DFT results

compound & case & theory & remark & segregation energy relative to a substitutional site in bulk Cu (negative = favorable segregation) [eV] \\
\hline
chlorine at the Σ13 (510)[001] symmetric tilt boundary of face-centered cubic Cu & solute on the Cu site 0.8 Å away from the interface plane, boundary area of 0.98 nm² per solute atom & DFT (r2SCAN) & this method missed its lab check & -1.40 \\